DFT results

a single Co adatom on Cu(100) under 1.5% of biaxial tension; DFT-PBEsol (remark: not checked against measurements); hopping diffusion barrier in the easiest direction 0.791 eV; barrier for exchange with a surface atom 0.640 eV
single Cu adatom on Ag-substituted Ru(0001) (Ag in 1/4 of the top layer); DFT-PBEsol (remark: not checked against measurements; the added element's arrangement is assumed); hopping diffusion barrier in the easiest direction 0.484 eV